* gas-phase reaction Ir(acac)(cod) → Ir(CH3)(cod) + CH3C(O)CHCO, acac: acetylacetonate, cod: 1,5-cyclooctadiene: ωB97M-V//PBE0-D3(BJ) (remark: this method missed its lab check on main-group barriers; the saddle lies below the separated products; a bond opens before this saddle, over an unknown barrier) single-step activation enthalpy at 298 K 180.7 kJ/mol
* gas-phase reaction Mo(CO)5 + B(OH)(OSiH3)2 → MoH(OB(OSiH3)2)(CO)5, second reactant: a molecular model of boron's hydroxyl; surface modeled: silica: PBE0-D3(BJ)//ωB97X-D3(BJ) (remark: not checked against measurements) ΔH‡(298 K) relative to separated reactants on the singlet surface 85.2 kJ/mol
* gas-phase reaction Al(iPr-amd)(C2H5)2 → Al(CH3CH(CH3)NC(CH2)NCH(CH3)CH3)(C2H5) + C2H6, iPr-amd: N,N'-diisopropylacetamidinate: r2SCAN+rVV10//PBE0-D3(BJ) (remark: the same calculation in ωB97M-V missed its lab check on main-group barriers) single-step activation enthalpy at 298 K 232.9 kJ/mol
* gas-phase reaction Hdmap → CH3CHCHN(CH3)CH3 + H2O, Hdmap: 1-dimethylamino-2-propanol: ωB97M-V//PBE0-D3(BJ) (remark: this method missed its lab check on main-group barriers) single-step activation enthalpy at 298 K 277.5 kJ/mol
* the gas-phase reaction Sb(OtBu)3 + NH3 → Sb(NH2)(OtBu)2 + tBuOH: PBE0-D3(BJ) (remark: not checked against measurements; the barrier from the reactants' complex may be much higher) ΔH‡ (298 K), one step, relative to separated reactants 42.7 kJ/mol, S(TS) − ΣS(separated reactants) at 298 K and 1 bar, one step -157 J/(mol K)
* gas-phase reaction VI4 + H2O → VI3(OH) + HI: r2SCAN-D4//PBE0-D3(BJ) (remark: not checked against measurements; the barrier from the reactants' complex may be much higher) ΔH‡ (298 K), one step, relative to separated reactants 33.8 kJ/mol
* gas-phase reaction Ba(Me-amd)2 + H2O → Ba(OH)(Me-amd) + HMe-amd, Me-amd: N,N'-dimethylacetamidinato: ωB97M(2)//PBE0-D3(BJ) (remark: not checked against measurements; the saddle lies below the separated products; the reactants first form a complex; the barrier from the reactants' complex may be much higher) ΔH‡ (298 K), one step, relative to separated reactants -70.7 kJ/mol
* the gas-phase addition MoOF4 + H2O → Mo(OH)2F4: ωB97M-V//ωB97X-D3(BJ) (remark: not checked against measurements) ΔH‡(298 K) relative to separated reactants on the singlet surface 108.1 kJ/mol
* the gas-phase reaction Hf(NMe2)3(OiPr) → Hf(NMe2)3(OH) + propene: ωB97M(2)//PBE0-D3(BJ) (remark: not checked against measurements) single-step enthalpy barrier at 298 K 269.6 kJ/mol
* gas-phase reaction AlH3(NEtMe2) + HF → AlH2F(NEtMe2) + H2: ωB97M(2)//PBE0-D3(BJ) (remark: not checked against measurements; the reactants first form a complex; the barrier from the reactants' complex may be much higher) ΔH‡ (298 K), one step, relative to separated reactants 2.0 kJ/mol
* gas-phase reaction cyclo[CH(SiH3)CHCHCHCH] → CpH + SiH2: CCSD(T)//PBE0-D3(BJ) (remark: the same calculation in ωB97M-V missed its lab check on main-group barriers) single-step activation enthalpy at 298 K 281.9 kJ/mol
* the gas-phase reaction TeH(tBu) → Te + isobutane: r2SCAN-D4//PBE0-D3(BJ) (remark: not checked against measurements; the products need a change of spin) single-step enthalpy barrier at 298 K 152.2 kJ/mol
* gas-phase reaction Si(nPr)(OMe)3 + HF → SiF(OMe)3 + C3H8: r2SCAN-D4//PBE0-D3(BJ) (remark: not checked against measurements; the barrier from the reactants' complex may be much higher) ΔH‡ (298 K), one step, relative to separated reactants 111.5 kJ/mol
* the gas-phase reaction Cd(NEt2)2 → CdH(NEt2) + EtN=CHMe: ωB97M-V//PBE0-D3(BJ) (remark: not checked against measurements) single-step enthalpy barrier at 298 K 172.3 kJ/mol, Gibbs free energy of activation at 298 K and 1 bar (one step) 175 kJ/mol, Gibbs free energy of activation at 500 K and 1 bar (one step) 176 kJ/mol, Gibbs free energy of activation at 700 K and 1 bar (one step) 176 kJ/mol
* the gas-phase reaction BiH2(iBu) → BiH3 + Me2C=CH2: PBE0-D3(BJ) (remark: not checked against measurements; a lower saddle may have been missed) single-step enthalpy barrier at 298 K 205.0 kJ/mol, single-step entropy of activation, ΔS‡, at 298 K and 1 bar 1 J/(mol K)
* gas-phase reaction Ir(acac)3 + H2 → IrH(acac)2 + Hacac, acac: acetylacetonato: ωB97M-V//PBE0-D3(BJ) (remark: not checked against measurements; oxidative addition wasn't searched) ΔH‡ (298 K), one step, relative to separated reactants 168.6 kJ/mol, ΔG‡ (298 K, 1 bar), one step, relative to separated reactants 196 kJ/mol, ΔG‡ (500 K, 1 bar), one step, relative to separated reactants 215 kJ/mol, ΔG‡ (700 K, 1 bar), one step, relative to separated reactants 234 kJ/mol
* gas-phase reaction ZnH(OMe) → Zn + MeOH: CCSD(T)//PBE0-D3(BJ) (remark: not checked against measurements) single-step enthalpy barrier at 298 K 252.3 kJ/mol
* gas-phase reaction Al(CH3)2I → Al(CH2)I + CH4: PBE0-D3(BJ) (remark: the same calculation in ωB97M-V missed its lab check on main-group barriers) single-step activation enthalpy at 298 K 321.7 kJ/mol, single-step activation entropy at 298 K and 1 bar -7 J/(mol K)
* gas-phase reaction Mn(EtCp)2 + HF → Mn(EtCp)F + EtCpH: ωB97M-V//PBE0-D3(BJ) (remark: not checked against measurements; a ground state's spin is unsure; the products need a change of spin; the barrier from the reactants' complex may be much higher) ΔH‡ (298 K), one step, relative to separated reactants 118.2 kJ/mol, ΔG‡ (298 K, 1 bar), one step, relative to separated reactants 156 kJ/mol, ΔG‡ (500 K, 1 bar), one step, relative to separated reactants 183 kJ/mol, ΔG‡ (700 K, 1 bar), one step, relative to separated reactants 211 kJ/mol
* gas-phase reaction GeH3(OiPr) → GeH2 + iPrOH: PBE0-D3(BJ) (remark: not checked against measurements) single-step enthalpy barrier at 298 K 221.5 kJ/mol, single-step entropy of activation, ΔS‡, at 298 K and 1 bar -1 J/(mol K)
* bimolecular gas-phase exchange MoBr4 + SiH2Cl2 → MoBr3Cl + SiH2BrCl: PW6B95-D3(BJ)//ωB97X-D3(BJ) (remark: not checked against measurements) Δ‡H at 298 K (triplet PES, referenced to separated reactants) 71.7 kJ/mol
* gas-phase reaction CoCp2 + NH3 → CoCp(NH2) + CpH: ωB97M-V//PBE0-D3(BJ) (remark: not checked against measurements; a ground state's spin is unsure; the products need a change of spin; the barrier from the reactants' complex may be much higher) ΔH‡ (298 K), one step, relative to separated reactants 140.8 kJ/mol, ΔG‡ (298 K, 1 bar), one step, relative to separated reactants 184 kJ/mol, ΔG‡ (500 K, 1 bar), one step, relative to separated reactants 214 kJ/mol, ΔG‡ (700 K, 1 bar), one step, relative to separated reactants 244 kJ/mol
* gas-phase reaction Te(NEtMe)2 + H2O → Te(NEtMe)(OH) + HNEtMe: ωB97M(2)//PBE0-D3(BJ) (remark: not checked against measurements; the barrier from the reactants' complex may be much higher) ΔH‡ (298 K), one step, relative to separated reactants 34.0 kJ/mol
* the gas-phase reaction MoOCl4 + cyclo[OSiH2OSiH2] → MoO(OSiH2OSiH2Cl)Cl3, second reactant: a molecular model of a siloxane ring of two Si; surface modeled: silica: r2SCAN-D4//ωB97X-D3(BJ) (remark: not checked against measurements) ΔH‡(298 K) relative to separated reactants on the singlet surface -24.9 kJ/mol